GGA-PBEsol predicts that the band of the bend of OH bonded to Si (mixed with the Si-O stretch of OH bonded to Si; the 3rd highest in wavenumber of 3 such; 2 modes per cell) at the reacting site after the step O-H* + Si(nPr)(OMe)3 → O-Si(OMe)3* + C3H8 on low-cristobalite SiO2(101) (single-silanol coverage: 4.9 nm⁻²) (1.6 nm² cell) (remark: not checked against measurements; the product may have lower forms; rough, from few k-points) has an in-plane IR intensity per cell (x + y) of 140 km/mol.